Computed values

| crystal | system | method | remark | ¹⁷O C_Q [MHz] | electric-field-gradient (EFG) asymmetry η |
|---|---|---|---|---|---|
| InGaZnO₄ with an amorphous structure | O atom (bonded to 2 In and 2 Ga; to 2 Ga and 1 Zn without the defect; 1.70 Å from the defect) at an O vacancy holding one H (charge -1; as H on metal; the missing O was bonded to 2 Ga and 1 Zn; nearest metals In at 2.0 Å, In at 2.1 Å, In at 2.4 Å, Ga at 2.8 Å and Ga at 3.5 Å) | DFT (r2SCAN) | such values missed their lab check; a learned potential made the glass; it may ionize in a larger cell; metals trap two of the electrons, and in HSE06 such forms are almost never as stable as charge +1 | 2.00 | 0.71 |